## Li₂PbPaBr₈ [P1̄, triclinic]
r2SCAN+rVV10 results
mean Bader effective charge Q_B of Li: 0.90 e
mean Bader effective charge Q_B of Pb: 1.22 e
mean Bader effective charge Q_B of Pa: 2.32 e
mean Bader effective charge Q_B of Br: -0.67 e

## SmScSi [I4/mmm]
DFT (r2SCAN) results
mean Bader effective charge Q_B of Sm: 1.30 e
mean Bader effective charge Q_B of Si: -2.29 e

## MnFe₆Ga₆ [Immm, orthorhombic]
DFT (r2SCAN) results
mean Bader effective charge Q_B of Mn: 0.72 e
mean Bader effective charge Q_B of Fe: -0.04 e
mean Bader effective charge Q_B of Ga: -0.08 e

## Y5Sn13 [Immm]
DFT (r2SCAN) results
mean Bader effective charge Q_B of Y: 1.54 e
mean Bader effective charge Q_B of Sn: -0.59 e

## La₈GeSe₃S₄ [R3̄m, rhombohedral]
r2SCAN+rVV10 results
mean Bader effective charge Q_B of La: 1.57 e
mean Bader effective charge Q_B of Ge: -1.91 e
mean Bader effective charge Q_B of Se: -1.46 e
mean Bader effective charge Q_B of S: -1.57 e

## SrVO₃ [P1̄, triclinic]
r2SCAN+U results
mean Bader effective charge Q_B of Sr: 1.66 e
mean Bader effective charge Q_B of V: 2.08 e
mean Bader effective charge Q_B of O: -1.25 e

## CaAlGe [P6̄m2, hexagonal]
DFT (r2SCAN) results
mean Bader effective charge Q_B of Ca: 1.36 e
mean Bader effective charge Q_B of Al: 1.12 e
mean Bader effective charge Q_B of Ge: -2.49 e

## Hf₂AgZn [P4mm, tetragonal]
DFT (r2SCAN) results
mean Bader effective charge Q_B of Ag: -0.76 e
mean Bader effective charge Q_B of Zn: -0.36 e